formula	space group	case	method	remark	net unpaired spin inside the atomic Voronoi polyhedron [electrons]
4H-CSi	P63mc, No. 186	Au atom occupying a Si lattice site (AuSi), 4H polytype, charge 0, spin 3/2, on the hexagonal site of Si, about C3v symmetry, nucleus: Si with 4 C at 1.86 to 1.88 Å, 3.11 Å from the atom with the most spin, mean of 3 alike	DD-PBE0 on HSE06 geometries	-	0.019
cubic O3Y2	-	Al atom occupying an Y lattice site (AlY), charge +2, spin 1, on the Y site with 6 O at a mean 2.28 Å, about C2 symmetry, nucleus: Y with 6 O at 2.22 to 2.43 Å, 2.24 Å from the atom with the most spin, mean of 2 alike	r2SCAN on HSE06 geometries	-	-0.014
Si-I	-	complex of substitutional Au and Li in an interstitial position (Au_{Si}–Li_{i}), charge +1, spin 3/2, about C3v symmetry, nucleus: Si with 4 Si at 2.34 to 2.40 Å and 1 Li at 2.45 Å, 4.02 Å from the atom with the most spin, mean of 3 alike	r2SCAN on HSE06 geometries	the ground state is unsure	0.042
baddeleyite (O2Zr)	-	complex of a Ca atom occupying a Zr lattice site and an O monovacancy (CaZr–VO), charge -1, spin 1/2, on the O site with 3 Zr at a mean 2.09 Å, about C1 symmetry, nucleus: Zr with 7 O at 2.06 to 2.27 Å, 3.4 Å from the atom with the most spin	PBEsol on HSE06 geometries	-	0.009